Calculations on ScN [Fm-3m, no. 225] (fully relaxed (111)[11-2] shear deformation) with DFT (r2SCAN) (remark: past the first instability in r2SCAN) yield a frequency of the softest non-translational phonon mode in a small supercell under 10.5% shear strain (negative values denote imaginary modes) of -2.28 THz, a frequency of the softest non-translational phonon mode in a small supercell under 14% shear strain (negative values denote imaginary modes) of -3.68 THz, a frequency of the softest non-translational phonon mode in a small supercell under 21% shear strain (negative values denote imaginary modes) of -7.27 THz and a frequency of the softest non-translational phonon mode in a small supercell under 35% shear strain (negative values denote imaginary modes) of -12.35 THz.
With rev-vdW-DF2 on r2SCAN+rVV10 geometries, we obtain for the reaction Si-O + H2 → Si-H + H-O of one molecule with one Si-O bond in amorphous MgSiO3 (mean over 3 typical bonds) (remark: barely checked against measurements; a learned potential made the glass; probably about 0.2 eV too low, to judge by coupled cluster on molecules; the search is unsure in glasses with a metal; at some sites a higher saddle may lie on the way) a transition state energy ETS (referenced to the free gas and pristine glass) of 2.52 eV.
Calculations on a single Ta adatom on Pt(111) under 3% of biaxial tension with DFT-PBEsol (remark: not checked against measurements) yield an Ed (hopping, easiest direction) of 0.435 eV.
Calculations on a surface Hf atom (bonded to 6 O, and to F of the adsorbate; 1.3 Å below the adsorbate-free surface's top heavy atom; one of 4 alike) beside the adsorbed product of the step WF6 → WF5* + F* on bare monoclinic HfO2(-111) (coverage 0.76 per nm²) with r2SCAN on r2SCAN+rVV10 geometries (remark: the product may have lower forms) yield a Bader effective charge of hafnium in the ground state of 2.67 e, a net Bader charge of the core-ionized hafnium atom, core-hole charge included of 2.82 e and an initial-state ΔBE(Hf 4f7/2) range across like atoms (max − min) of 0.66 eV.
With DD-r2SCAN, we obtain for Ti at the Zn position in sphalerite ZnSe (global-minimum configuration found for each charge state) (remark: not checked against measurements) a minimum principal component of the elastic dipole tensor, charge state +1, Fermi level at the valence band maximum (positive for expansion) of 3.8 eV, an intermediate principal double-force moment of the defect (elastic dipole, positive = expansive), charge +1, Fermi level at the top of the valence band of 3.8 eV and a maximum eigenvalue of the elastic dipole tensor Pij for q = +1 and EF = E_VBM (positive = expansive) of 4.6 eV.
With harmonic transition-state theory on rev-vdW-DF2, we obtain for the reaction Al(N(CH3)2)3* → Al(N(CH3)2)2* + N(CH3)2* on Al-terminated RuAl(100) precovered with 1.9 (EtCp) per nm² (simulation cell of 1.61 nm² in the surface plane) (remark: this method missed its lab check on clean surfaces' barriers; the layer rearranges into a higher form than its reference, and a lower one may exist; the layer has a lower arrangement that the search missed; the search may have missed a lower arrangement of the layer; may be too fast, as any rise to the separated fragments isn't counted) a log₁₀ of the forward rate constant kf (s⁻¹) at 200 °C of 4.4, a log₁₀ of the forward rate constant kf (s⁻¹) at 300 °C of 6.0 and a log₁₀ of the forward rate constant kf (s⁻¹) at 400 °C of 7.1.
Calculations on the complex formed by Ga at the Si position and interstitial Li in α-quartz SiO2 [P3221, no. 154] (charge -1, spin 1/2, about C1 symmetry, nucleus: O with 1 Si at 1.58 Å, 1 Li at 1.80 Å and 1 Ga at 2.11 Å, 2.11 Å from the atom with the most spin) with hybrid DFT (HSE06) (remark: this charge is never the stable one) yield a ¹⁷O A-tensor eigenvalue of smallest magnitude of -128 MHz, a ¹⁷O HFC principal value Aii (second largest in magnitude) of -128 MHz, a largest-magnitude principal value of the ¹⁷O hyperfine tensor of -190 MHz and a core-polarisation term of the isotropic ¹⁷O HFCC of 14.6 MHz.
With vdW-DF2, we obtain for HNMe2 adsorbed on bare IrO2(110) (coverage 0.83 per nm², intact) (remark: the same calculation in r2SCAN+rVV10 missed its lab check; the thin slab distorts) an adsorption energy, defined as E(adsorbate/surface) − E(surface) − E(free adsorbate) of -2.51 eV.
With PW6B95-D3(BJ)//ωB97X-D3(BJ), we obtain for the gas-phase formation of WO(CH3O)3F and HF from WO(CH3O)2F2 and CH3OH by protonolysis (remark: the same calculation in ωB97M-V missed its lab check on activation energies; the saddle lies below the separated products) a Δ‡H at 298 K (singlet PES, referenced to separated reactants) of -8.0 kJ mol⁻¹.
Calculations on the Si–vacancy pair in diamond (C) (spin-1 center with charge 0, near-D3d configuration) with hybrid DFT (HSE06) yield a total spin-up minus spin-down population of the C atoms of 1.97 electrons and a total spin-up minus spin-down population of the Si atoms of 0.03 electrons.
Calculations on an H atom (neighbours Zn at 1.63 Å (which has 3 O), Zn at 1.77 Å (4 O); nearest O at 2.71 and 2.71 Å) at an O vacancy holding one H (charge 0; as H on metal; the missing O was bonded to 2 In and 2 Zn; nearest metals Zn at 2.0 Å, In at 2.1 Å, In at 2.1 Å, Zn at 3.2 Å and Zn at 3.5 Å) in In-Ga-Zn oxide (amorphous, 5:1:3 metal atomic ratio) with DFT (r2SCAN) (remark: not checked against measurements; a learned potential made the glass; it may ionize in a larger cell; this form is never the stable one in HSE06) yield an isotropic ¹H HFCC of 65.9 MHz, a principal value of A(¹H) with the smallest magnitude of 63.7 MHz, an intermediate-magnitude principal value of the ¹H hyperfine tensor of 64.2 MHz and an A_max(¹H) (hyperfine principal value of largest magnitude) of 70.0 MHz.
Calculations on the band of the C-H stretch of CH3 bonded to Si (the lower in wavenumber of 2 such; one mode per cell) at the reacting site after the step SiMe3Cl → SiMe3* + Cl* on (0001)-oriented α-Al2O3 with a bare surface (lateral cell size 1.4 nm²) with DFT-PBEsol (remark: such values missed their lab check in r2SCAN+rVV10; other bonds also changed, which the equation doesn't show; the product may have lower forms) yield a harmonic frequency of 2802 cm-1.
Calculations on a shorted capacitor of polar (Pca21) HfO2 (001) between Ti-ended TiN(111) electrodes (8 cation planes thick, rock-salt TiN strained to fit the film, abrupt single-domain model, polarization counted from cubic fluorite, with 1 O removed for each outermost cation at its top interface, polarized away from the top interface) with r2SCAN+rVV10 (remark: the same calculation in HSE06 missed its lab check) yield an electron Schottky barrier height with polarization pointing away from the interface of 1.37 eV, an EC − EF at the interface that the polarisation points towards of 1.30 eV, a hole SBH at the interface on the tail side of the polarization vector of 3.60 eV and a hole SBH at the interface on the head side of the polarization vector of 3.66 eV.
With rev-vdW-DF2, we obtain for the Langmuir–Hinshelwood step MoI4* + Si* → MoI3* + SiI* on Si-precovered (17.7 Si per nm²), Si-terminated Mo3Si(110) (simulation cell of 1.35 nm² in the surface plane) (remark: this method puts whole depositions too far uphill; the surface itself rearranges; the search may have missed a lower arrangement of the layer) an energy of reaction with all species adsorbed separately of -1.21 eV.
With r2SCAN-D4/SMD//B3LYP-D4, we obtain for the splitting of the Si–O linkage of Si(NH2)2(OH)-OSiH3 (a molecular model of silicon oxynitride) by the H2PO4⁻ anion in aqueous media (associative attack at 1 molar etchant, with 3 more water molecules included explicitly) (remark: this method missed its lab check; the change with temperature is unreliable; probably overstates the barrier, as another protonated group would leave first) a log10 k (Eyring, per bond, k in s⁻¹, 80 °C, 1 M etchant) of 3.8 and a log10 k (Eyring, per bond, k in s⁻¹, 160 °C, 1 M etchant) of 5.6.
With LAK on r2SCAN geometries, we obtain for an O atom (bonded to 1 In and 3 Ga; 2.87 Å from the defect) at an O vacancy holding one H (charge -1; as H on metal; the missing O was bonded to 3 Ga and 1 Zn; nearest metals Ga at 1.5 Å, Ga at 1.8 Å, Zn at 2.2 Å, Ga at 2.4 Å and Zn at 3.4 Å) in In-Ga-Zn oxide (amorphous, 1:4:1 metal atomic ratio) (remark: such values missed their lab check; a learned potential made the glass; it may ionize in a larger cell; metals trap two of the electrons, and in HSE06 such forms are almost never as stable as charge +1) an electric quadrupole coupling constant C_Q of the O-17 nucleus of 2.79 MHz.
With HISS, we obtain for oxygen vacancy near the a-Y2O3/a-SiO2 interface (at a depth of 0.2 Å in amorphous SiO2 from interface 1, with 2 Si and 1 Y nearest neighbors) (remark: one site in one model; a metastable level in HSE06; not converged with the cell's size; the same calculation in HSE06 missed its lab check) a (+2/+1) charge transition level above the VBM of amorphous Y2O3 of 2.57 eV.
With BEEF-vdW on rev-vdW-DF2 geometries, we obtain for an ordered monolayer of the thiol C8H18S (R-SH → RS* + ½ H2, R = octyl) on bare WC(0001), ending in W (5.47 × 10¹⁴ molecules/cm², 2 per cell) (remark: this kind of calculation missed its lab check; such changes were mostly too negative) an overlayer-induced change in work function ΔW of -2.29 eV.
Calculations on polar orthorhombic (Pca21) ZrO2 with Sc on 3.12% of the cation sites and H on 1.56% of the anion sites (stress-free, one quasi-random Zr31ScO63H cell, uniform polarization reversal through the tetragonal structure) with HSE06 on r2SCAN+rVV10 geometries (remark: not checked against measurements) yield a switching barrier Eb of 40.6 meV per formula unit.
Calculations on an O atom (bonded to 1 In and 2 Ga; 3.40 Å from the defect) at an O vacancy (charge +2; the missing O was bonded to 1 In and 2 Ga; nearest metals In at 2.4 Å, Ga at 2.5 Å, Ga at 2.6 Å, Ga at 2.8 Å and Ga at 3.2 Å) in amorphous In-Ga oxide (In:Ga = 1:2) with DFT (r2SCAN) (remark: such values missed their lab check; a learned potential made the glass; includes a lasting rearrangement of the glass) yield an electric quadrupole coupling constant C_Q of the O-17 nucleus of 2.25 MHz and a η (EFG) of 0.19.
Calculations on thermal ALD of MoSi2 on Si-terminated hexagonal MoSi2(10-11) from MoOCl4, then Si2Cl6, then H2 (doses: 10 Pa for 2 s then 100 Pa for 10 s then 100 Pa for 10 s, with 5 s purges) with a mean-field microkinetic model on r2SCAN+rVV10//rev-vdW-DF2 (worse than guessing on published processes) (remark: this model missed its lab check; some by-products' volatility is assumed; saturation is unsure, as dense layers rebuild the surface; no growth of MoSi2; that may be false, as this functional puts deposition too far uphill; not yet steady) yield a net Mo GPC at 300 °C of -0.024 atoms/nm² and a net Si GPC at 300 °C of -0.050 atoms/nm².
With PBEsol on r2SCAN+rVV10 geometries, we obtain for a superlattice of alternating (111) layers of perovskite CaTiO3 and CaHfO3 (repeat unit of 1 + 1 cation layers, cell fully relaxed in P21/c, pseudocubic a, b, c from shortest to longest) (remark: this method missed its lab check) a clamped-ion permittivity ε∞,a of 5.20, a bb component of the electronic dielectric tensor of 5.25 and an ε^∞_cc of 5.25.
With optB86b-vdW on r2SCAN geometries, we obtain for migration of the Sb interstitial in HfC [Fm-3m, no. 225] (remark: not checked against measurements) a migration energy for three-dimensional diffusion of 4.52 eV, a dissolution energy of Sb at the rate-limiting saddle point (reference: bulk antimony) of 14.16 eV, a ΔE (true interstitial − most stable form, on a host atom's site) of 3.12 eV and a direct interstitial hopping barrier (no intermediate substitutional configuration) of 1.40 eV.
Calculations on K at the As position in As2Se3 [C2/m, no. 12] (at the 4i position with 3 Se nearest neighbours, average bond length 2.47 Å, with elemental reservoirs) with rev-vdW-DF2 with HSE06 band edges (remark: not checked against measurements) yield a defect formation energy E^f for a mid-gap Fermi level of -1.03 eV and a most stable charge state with the Fermi level at midgap of -2 e.